Computed values

When C2H2 adsorbed on Si-terminated hexagonal MoSi2(10-11) is calculated with rev-vdW-DF2 (remark: this method missed its lab check on binding energies), the harmonic-oscillator adsorption free energy at 10 Pa, 200 °C is -1.43 eV, the harmonic-oscillator adsorption free energy at 10 Pa, 300 °C is -1.16 eV and the harmonic-oscillator adsorption free energy at 10 Pa, 400 °C is -0.90 eV. When HI adsorbed on Si-terminated ZrSi2(021) (axes c < a < b) is calculated with rev-vdW-DF2 (remark: this method missed its lab check on binding energies), the harmonic-oscillator adsorption free energy at 10 Pa, 200 °C is 0.59 eV, the harmonic-oscillator adsorption free energy at 10 Pa, 300 °C is 0.81 eV and the harmonic-oscillator adsorption free energy at 10 Pa, 400 °C is 1.03 eV. We ran optB88-vdW//rev-vdW-DF2 on CH3CCH/PtSi(011), Si-terminated, axes b < a < c (remark: the same calculation in rev-vdW-DF2 missed its lab check on binding energies) and found that its harmonic-oscillator adsorption free energy at 10 Pa, 200 °C is -0.91 eV, its harmonic-oscillator adsorption free energy at 10 Pa, 300 °C is -0.64 eV and its harmonic-oscillator adsorption free energy at 10 Pa, 400 °C is -0.38 eV. We ran rev-vdW-DF2 on SiHCl3_ads on rhodium (211) (remark: this method missed its lab check on binding energies; some starts fell apart, so it may be short-lived) and found that its harmonic-oscillator adsorption free energy at 10 Pa, 200 °C is 0.27 eV, its harmonic-oscillator adsorption free energy at 10 Pa, 300 °C is 0.51 eV and its harmonic-oscillator adsorption free energy at 10 Pa, 400 °C is 0.75 eV. We ran RPBE//rev-vdW-DF2 on CH3CH2I adsorbed on Ru(0001) (remark: the same calculation in rev-vdW-DF2 missed its lab check on binding energies) and found that its harmonic-oscillator adsorption free energy at 10 Pa, 200 °C is 0.77 eV, its harmonic-oscillator adsorption free energy at 10 Pa, 300 °C is 1.01 eV and its harmonic-oscillator adsorption free energy at 10 Pa, 400 °C is 1.25 eV. When CH3C(CH3)O adsorbed on Si/Ti-terminated C54-TiSi2(131) (axes a < b < c) is calculated with RPBE//rev-vdW-DF2 (remark: the same calculation in rev-vdW-DF2 missed its lab check on binding energies), the harmonic-oscillator adsorption free energy at 10 Pa, 200 °C is 0.45 eV, the harmonic-oscillator adsorption free energy at 10 Pa, 300 °C is 0.74 eV and the harmonic-oscillator adsorption free energy at 10 Pa, 400 °C is 1.02 eV. When AlH2Br adsorbed on Al-terminated Al3Ta(110) is calculated with r2SCAN+rVV10//rev-vdW-DF2 (remark: the same calculation in rev-vdW-DF2 missed its lab check on binding energies), the harmonic-oscillator adsorption free energy at 10 Pa, 200 °C is -1.10 eV, the harmonic-oscillator adsorption free energy at 10 Pa, 300 °C is -0.83 eV and the harmonic-oscillator adsorption free energy at 10 Pa, 400 °C is -0.57 eV. When SiI4 adsorbed on Ni-terminated δ-Ni2Si(100) (axes b < a < c) is calculated with RPBE//rev-vdW-DF2 (remark: the same calculation in rev-vdW-DF2 missed its lab check on binding energies; some starts fell apart, so it may be short-lived), the harmonic-oscillator adsorption free energy at 10 Pa, 200 °C is 0.71 eV, the harmonic-oscillator adsorption free energy at 10 Pa, 300 °C is 0.97 eV and the harmonic-oscillator adsorption free energy at 10 Pa, 400 °C is 1.24 eV. When CH4_ads on platinum (111) is calculated with rev-vdW-DF2 (remark: this method missed its lab check on binding energies), the harmonic-oscillator adsorption free energy at 10 Pa, 200 °C is 0.67 eV, the harmonic-oscillator adsorption free energy at 10 Pa, 300 °C is 0.82 eV and the harmonic-oscillator adsorption free energy at 10 Pa, 400 °C is 0.98 eV. We ran r2SCAN+rVV10//rev-vdW-DF2 on EtCpH adsorbed on Si-terminated NiSi2(111) (EtCpH: 1-ethylcyclopentadiene) (remark: the same calculation in rev-vdW-DF2 missed its lab check on binding energies) and found that its harmonic-oscillator adsorption free energy at 10 Pa, 200 °C is -0.16 eV, its harmonic-oscillator adsorption free energy at 10 Pa, 300 °C is 0.13 eV and its harmonic-oscillator adsorption free energy at 10 Pa, 400 °C is 0.43 eV. When CH3CH2CH3 adsorbed at the Ru/Si-terminated (110) face of CsCl-type RuSi is calculated with rev-vdW-DF2 (remark: this method missed its lab check on binding energies), the harmonic-oscillator adsorption free energy at 10 Pa, 200 °C is 0.71 eV, the harmonic-oscillator adsorption free energy at 10 Pa, 300 °C is 0.93 eV and the harmonic-oscillator adsorption free energy at 10 Pa, 400 °C is 1.14 eV. We ran optB88-vdW//rev-vdW-DF2 on Ru(EtCp)2 adsorbed on Al-terminated RuAl(100) (remark: the same calculation in rev-vdW-DF2 missed its lab check on binding energies) and found that its harmonic-oscillator adsorption free energy at 10 Pa, 200 °C is 0.47 eV, its harmonic-oscillator adsorption free energy at 10 Pa, 300 °C is 0.74 eV and its harmonic-oscillator adsorption free energy at 10 Pa, 400 °C is 1.01 eV.